| crystal | space group | case | theory | result |
|---|---|---|---|---|
| BaCrS2 | P4/nmm | Y substituting for Ba, 1 in 8 | PET-OMat-S (machine-learned potential) | substitution energy 0.94 eV |
| monoclinic W2Sb3 | C2/m, No. 12 | - | r2SCAN meta-GGA | formation energy 0.28 eV atom⁻¹ |